DFT results

Sb2SeTe2, 2D sheet, uniaxial Δa/a_0 = +2%, with a the shortest lattice vector / r²SCAN / EA: 4.5 eV
HgSbSeS2, 2D sheet / PBE+D3(BJ) / EA: 4.8 eV